Simulation summary

reduced-density amorphous InGaZnO₄ (ρ = 4.75 g cm⁻³), H atom (of a hydroxyl; nearest O at 0.975 and 1.91 Å; its O has Ga at 1.83 Å (which has 4 O), Zn at 2.01 Å (4 O)) at interstitial H (charge -1; as a hydroxyl; nearest metals Ga at 2.3 Å, Zn at 2.4 Å, In at 2.6 Å, Zn at 2.9 Å and In at 3.0 Å) | r²SCAN (remark: such values missed their lab check, which had only other elements; a learned potential made the glass; metals trap two of the electrons, and in HSE06 such forms are almost never as stable as charge +1) | quadrupole coupling C_Q of ²H 0.265 MHz | field-gradient asymmetry η 0.05